Compound & Functional & Interfacial energy [J/m2] \\
\hline
CdSe(0001)/YPt$_{2}$ interface & r2SCAN & -0.02 \\
3C-SiC(001)/La$_{3}$Se$_{4}$ interface & r2SCAN & 2.36 \\
TiSb2 on GaSb(001) & r2SCAN & 0.77 \\
4H-SiC(0001)/VPt$_{3}$ interface & r2SCAN & 0.71 \\
InAlAs$_{2}$(001)/CaAu$_{5}$ interface & r2SCAN & 0.25 \\
GaN(000-1)/V$_{2}$H interface & r2SCAN & -0.31 \\
Au on Ga2AsP(001) & r2SCAN & 0.47 \\
InP(001)/Hf$_{3}$Rh$_{5}$ interface & r2SCAN & 0.46 \\